With PBE, we obtain for InSn (No. 67) (at 0.5 GPa) a lattice constant a of 4.578 Å, a lattice constant b of 4.588 Å, a lattice constant c of 10.51 Å, a density of 7.025 g/cm³, a mean distance to the nearest neighbour of 3.241 Å and a shortest distance from In to its first shell of neighbours of 3.241 Å.